Compound  Case  Method  Remark  Result
Hf(NEtMe)4 adsorbed on fluorinated α-Al2O3(0001), with 15.3 bridging F per nm²  coverage 0.73 per nm², intact  HSE06-D3//r2SCAN+rVV10  not checked against measurements  energy of adsorption, negative when adsorption is favorable -0.94 eV
WCl5-adsorbed hydroxylated m-HfO2 (-111) surface, 2.3 bridging and 2.3 terminal OH groups/nm²  coverage 0.76 per nm², intact  HSE06-D3//r2SCAN+rVV10  not checked against measurements; at best metastable, as a reacted form is lower in r2SCAN+rVV10; a bond of the surface opens  energy of adsorption, negative when adsorption is favorable -3.59 eV
CH3CH(CH3)NCHCH3 adsorbed on Al/Ni-terminated NiAl(110)  -  rev-vdW-DF2  this method missed its lab check  Ead (negative = bound) -1.00 eV; E_form (ref. CH4(g), NH3(g), H2(g)) 3.52 eV
NF3 adsorbed on Si(100)-(2×1), with one H on each dimer atom  coverage 0.85 per nm², intact  rev-vdW-DF2//r2SCAN+rVV10  not checked against measurements; at best metastable, as a reacted form is lower in r2SCAN+rVV10  energy of adsorption, negative when adsorption is favorable -0.13 eV
ZnEt2 adsorbed on bare anatase TiO2(101)  coverage 0.52 per nm², intact  ωB97M-V//r2SCAN+rVV10  not checked against measurements  energy of adsorption, negative when adsorption is favorable -0.93 eV
dicobalt hexacarbonyl tert-butylacetylene adsorbed on bare cubic TaN(100), distorted  coverage 0.65 per nm², intact  rev-vdW-DF2  the same calculation in r2SCAN+rVV10 missed its lab check; partly dissociated, with a bond stretched by over 18%; the thin slab distorts; the surface is metastable, as it has a lower form  energy of adsorption, negative when adsorption is favorable -4.46 eV
CH3CH2CH2CH3 on Ru(10-15)  -  r2SCAN+rVV10//rev-vdW-DF2  the same calculation in rev-vdW-DF2 missed its lab check  Ead (negative = bound) -1.07 eV; formation energy ΔEf with respect to gaseous CH4 and H2 1.14 eV
HfCl4 adsorbed on amorphous Si3N4 with 4.3 NH2 and 4.3 NH per nm²  coverage 0.86 per nm², intact  r2SCAN+rVV10  not checked against measurements; one small patch, and a learned potential made the glass; the surface is metastable, as it has a lower form  energy of adsorption, negative when adsorption is favorable -2.07 eV